First-principles data

isolated neutral Na–Cl atom pair, lowest-lying state found, classical elastic scattering, repulsive part of the interaction, Na initially at rest, vs. Cl lab kinetic energy by scalar-relativistic r²SCAN (remark: not checked against measurements) → stopping cross section due to elastic nuclear collisions at 254 eV 314 eV Å², stopping cross section due to elastic nuclear collisions at 763 eV 507 eV Å², stopping cross section due to elastic nuclear collisions at 2542 eV 785 eV Å², stopping cross section due to elastic nuclear collisions at 7626 eV 934 eV Å²
SiO2/4H-SiC stack with (0001) and (000-1) interfaces (model 3), C atom (bonded to 4 Si at 1.82 to 1.87 Å; 2.6 Å from the defect's centre; 1.5 Å into the 4H-SiC from the interface at the Si face (0001) of 4H-SiC) at a C dangling bond (backed by three Si, a C adatom on the hollow site) (charge 0; spin moment 1 μB; 0.4 Å into the amorphous SiO2 from the interface at the Si face (0001) of 4H-SiC) in a stack by r²SCAN ΔSCF on HSE06 geometries (remark: atoms' shifts narrowly missed their lab check; one small model of the interface; the mean of any spin-split line) → C 1s binding energy minus its average over interior sites of the 4H-SiC without the defect -0.53 eV
wurtzite AlN [P63mc], Cl on N's site, charge +2 by r2SCAN meta-GGA → smallest eigenvalue of the on-site force-constant matrix of Cl 9.8 eV/Å², Cl self-force constant in the principal direction of intermediate stiffness 11.9 eV/Å², on-site force constant of Cl along the stiffest direction 11.9 eV/Å²
a-In–Ga–Zn–O with cation ratio In:Ga:Zn = 10:1:1, O atom (bonded to 4 In; 3.49 Å from the defect) at an O vacancy (charge 0; the missing O was bonded to 3 In; nearest metals In at 1.5 Å, In at 1.9 Å, In at 2.6 Å, In at 3.0 Å and In at 3.5 Å) by LAK on r²SCAN geometries (remark: such values missed their lab check; a learned potential made the glass) → ¹⁷O quadrupole coupling C_Q (eQV_zz/h) 2.22 MHz
the gas-phase reaction SiBr4 + H2O → SiBr3(OH) + HBr by CCSD(T)//PBE0-D3(BJ) (remark: not checked against measurements; the barrier from the reactants' complex may be much higher) → enthalpy of activation, ΔH‡, at T = 298 K for a single step, with separated reactants as the zero of enthalpy 85.8 kJ/mol
wurtzite GaN with B on 4.17% of the cation sites, (0001) film at 0% biaxial strain, one quasi-random Ga46B2N48 cell by r²SCAN+rVV10 (remark: not checked against measurements) → square of the thickness-mode electromechanical coupling factor kt 1.4 %
a Si vacancy near the interface of SiO2 on Si(110), 6.7 Å into the Si from interface 1, at a site bonded to 4 Si by r2SCAN meta-GGA (remark: one site in one model; the same calculation in HSE06 missed its lab check) → effective electron correlation energy, U_eff, of the defect in charge state 0 0.43 eV
As2Se3 [C2/m], antimony replacing arsenic, 4i site, CN = 3 (Se), d_avg = 2.47 Å, each μ equal to that of the pure element by HSE06 hybrid DFT (remark: not checked against measurements) → formation energy for EF in the middle of the band gap -0.40 eV, favoured charge state with the Fermi energy at the middle of the band gap 0.00 e, formation energy at the VBM for charge state 0 -0.40 eV
1H-MoS2 monolayer, free-standing, with two side-by-side S vacancies in the upper S plane and one In atom, adsorbed from below by r²SCAN+rVV10 → QB(In) 0.72 e, In magnetic moment (Hirshfeld) 0.00 μ_B, net spin moment 1 μ_B, minimum In–S separation 2.85 angstrom
amorphous GaZnO_x (Ga/Zn = 1/1), Zn atom (bonded to 4 O at 1.84 to 2.33 Å), sample 2, generated by quenching, no defect introduced by r2SCAN meta-GGA (remark: such values missed their lab check; a learned potential made the glass) → ⁶⁷Zn quadrupole coupling constant (C_Q) -38.3 MHz, electric field gradient asymmetry parameter 0.57
gas-phase dissociative ionization e⁻ + ZrCpCl2 → ZrCl2⁺ + Cp + 2 e⁻ by ωB97M-V//ωB97X-D3(BJ) (remark: not checked against measurements) → thermochemical threshold at 0 K 12.00 eV
amorphous-phase InGaZnO4, Ga atom (bonded to 4 O at 1.83 to 1.89 Å), sample 6, generated by quenching, no defect introduced by HSE06 on r²SCAN geometries (remark: such values missed their lab check; a learned potential made the glass) → ⁷¹Ga C_Q 16.3 MHz